Within rev-vdW-DF2, the reaction TaCpN* + H* → TaN* + CpH* on N-terminated ε-TaN(10-11) (remark: the saddle is only one stage's, and another may be higher; DFT didn't follow the whole path) is found to have a Ta-C bond length in the transition state (breaking bond) of 4.03 angstrom, a C-H separation at the saddle point for the nascent bond of 1.10 angstrom, a rigid-slab imaginary frequency at the first-order saddle point, given as a positive number of 37 cm-1, a net atomic Bader charges summed over the adsorbate in the transition state of -0.46 e and a change in forward activation energy on including zero-point energy of 0.04 eV.